Within DD-PBE0, O at an interstitial site in amorphous In-Ga oxide (In:Ga = 1:2 at. ratio) (remark: a learned potential made the glass; not checked against measurements; it may sooner change its charge at most sites; a lower hop is often missed) is found to have a standard deviation over sites of the lowest single-hop barrier (charge 0, the O-O bond passes to another pair of O) of 0.20 eV.
Within ωB97M-V//r²SCAN+rVV10, hexafluorobutadiene adsorbed on bare wurtzite ZnO(10-10) (0.75 intact molecules per nm²) (remark: not checked against measurements; a bond of the surface opens) is found to have an adsorption energy (negative if bound) of -2.37 eV.
the ligand-exchange equilibrium [Hf(OH)$_2$(H$_2$O)$_6$]²⁺ + C$_6$H$_6$O$_3$ ⇌ [Hf(C$_6$H$_5$O$_3$)(OH)(H$_2$O)$_4$]²⁺ + 3 H$_2$O in water (ligand, in any protonation state: maltolate) was studied in LC-ωPBE-D3(BJ)/SMD//B3LYP-D4 with no outer waters (remark: not checked against measurements, and ωB97M-V/SMD's mean absolute error on binding constants is 9.3 log units), where its log10 of the equilibrium constant at 25 °C equals 13.1.
Within r2SCAN, a Ga atom (bonded to 4 O at 1.84 to 1.96 Å) in non-crystalline Ga$_2$O$_3$ (pristine, quenched model 5) (remark: such values missed their lab check; a learned potential made the glass) is found to have a quadrupole coupling C_Q of ⁷¹Ga of 16.3 MHz and a field-gradient asymmetry η of 0.46.
gaseous Zr(OMe)4(NCMe)⁺ (doublet, cation of: (acetonitrile)tetramethoxozirconium) was studied in ωB97X-D3(BJ), where its largest O-Zr-O angle equals 120 degrees.
A C atom (in C9H9O3Ru; bonded to O and Ru, and to Pt of the surface; C-O 1.17 Å, C-Ru 2.00 Å, C-surface Pt 2.04 Å) of the adsorbed product of the step Ru(dmbd)(CO)3 → C9H9O3Ru* + H* (Ru(dmbd)(CO)3 dissociates at a C-H bond of one of the diene's methyls; dmbd = 2,3-dimethylbutadiene) on Pt(111)-(2×2) with 0.25 ML of O in fcc sites (coverage = 0.94/nm2) was studied in PBEsol ΔSCF on r²SCAN+rVV10 geometries (remark: not checked against measurements; the program warned about the relaxation's electronic state; the product may have lower forms), where its core-level C 1s binding-energy shift (relative to C bonded to O and Ru in gaseous Ru(dmbd)(CO)3, after adding the adsorbate-free surface's work function) equals -0.94 eV.
Si–N bond cleavage by F⁻ in the silicon nitride cluster model SiF$_3$-NHSiF$_3$ in aqueous solution (explicit solvation by 3 further H2O, 1 mol dm⁻³ etchant, associative mechanism as an alternative to the lowest route found) was studied in PBE0-D3(BJ)/SMD//B3LYP-D4 (remark: this method missed its lab check; ωB97M-V's Si-N barriers are far below those from measured etch rates), where its Gibbs energy barrier at 25 °C (largest rise from the reactants or any minimum reached first) equals 53.5 kJ/mol.
The reaction Ge-H* + SiH2Cl2 → Ge-SiH2Cl* + HCl (ligand exchange on a hydrogen-ended surface) on dimerized Ge(100)-(2×1), θ(H) = 1 ML, one H on every dimer atom (slab model with a 1.28 nm² lateral cell) was studied in transition-state theory on ωB97M-V//r²SCAN+rVV10 (remark: not checked against measurements), where its log10 of the rate of crossing the barrier in s⁻¹ (from the gas at 1 Torr, per free site, 100 °C) equals -19.3, its log10 of the rate of crossing the barrier in s⁻¹ (from the gas at 1 Torr, per free site, 200 °C) equals -14.8, its log10 of the rate of crossing the barrier in s⁻¹ (from the gas at 1 Torr, per free site, 300 °C) equals -11.8, its log10 of the rate of crossing the barrier in s⁻¹ (from the gas at 1 Torr, per free site, 400 °C) equals -9.7, its log10 of the rate constant of crossing the barrier in s⁻¹ (from the adsorbed state, 100 °C) equals -12.5 and its log10 of the rate constant of crossing the barrier in s⁻¹ (from the adsorbed state, 200 °C) equals -7.1.
a wurtzite ZnO(0001) film sandwiched between O-terminated IrO$_2$(101) electrodes under short-circuit conditions (8 cation planes thick, rutile IrO2 strained to fit the film, abrupt single-domain model, planes counted from the interface that the polarization points away from) was studied in r²SCAN+rVV10 (remark: not checked against measurements), where its mean cation Bader charge in cation plane 7 equals 1.27 e and its mean cation Bader charge in cation plane 8 equals 1.24 e.
Within PBEsol + Kubo-Greenwood, randomly placed Ga atoms on Ru sites in Ru (ruthenium metal) (space group No. 194) (c = 3.1/100 per lattice site, no phonons, direction-averaged) is found to have a residual resistivity of 20.7 μΩ cm and a residual resistivity per defect concentration of 6.6 μΩ cm per % of sites.
Within rev-vdW-DF2, an adlayer of Cp on Al/Cu-terminated θ-CuAl2(101) (slab area 1.88 × 10⁻¹⁴ cm² per cell) (remark: not checked against measurements; the surface itself rearranges) is found to have a mean formation energy per adsorbate (3.7 per nm², against CH4(g) and H2(g)) of 5.49 eV.
The recoil ejection of AlCl from the surface of initially bare Al(110), then modified (added Cl: 13.3 per nm²) (kick along the outward normal to the group fragment of 1 Al and 1 Cl as a whole with ligands that it shared with its neighbours, which has 6 Al-Al and 1 Cl-Al bonds to the surface and whose Al lies 5.69 Å below the highest atom, 0.90 nm² cell at 0 K, one trajectory after a recoil of 6.039 eV, the departing fragment being the kicked atoms with any ligands that hung on them, less any that have broken away) was studied in r²SCAN molecular dynamics (remark: may be off, as the trajectory didn't conserve energy well), where its rise of the departing fragment (at 13.57 fs) equals 0.57 Å, its rise of the departing fragment (at 27.28 fs) equals 1.08 Å, its rise of the departing fragment (at 44.15 fs) equals 1.58 Å, its rise of the departing fragment (at 63.77 fs) equals 2.00 Å, its rise of the departing fragment (at 97.7 fs) equals 2.55 Å and its rise of the departing fragment (at 140.55 fs) equals 3.02 Å.